Calculated properties

crystal, space group, case, functional, result
ordered In0.4Ga0.4Al0.2Sb, R3m, -, HSE06, volume 31.4 Å³/atom
ordered Sn0.25Si0.75, P-4m2, -1.5% [100] uniaxial strain, GW (G0W0@r2SCAN), calculated band gap 0.60 eV
TaTe2, P63/mmc, on the lattice of VTe2, LDA (VWN), density of states within about 0.2 eV of the Fermi level 0.818 states/eV per atom
thallium metaniobate (TlNbO3), P4mm, -, M05-2X, calculated band gap 5.97 eV
GaIn2P2As, I-4m2, (001) plane strained biaxially by +3%, r2SCAN, lattice constant a 4.228 Å; lattice constant c 17.01 Å; density 4.763 g/cm³; mean distance to the nearest neighbour 2.519 Å; shortest distance from P to its first shell of neighbours 2.448 Å; longest distance from P to its first shell of neighbours 2.571 Å
ordered Mg0.25Zn0.5Cd0.25Te0.25S0.25Se0.5, Pm, -, PET-MAD-S 1.6+D3(BJ) (machine-learned potential), bulk modulus 55 GPa
PdAuAgIn, Pmmm, -, TPSS, density of states within about 0.2 eV of the Fermi level 0.405 states/eV per atom; mean Fermi velocity 7.630 10⁵ m/s
ordered GeS0.5Te0.5, Pmn21, -, TASK, calculated smallest direct gap 1.273 eV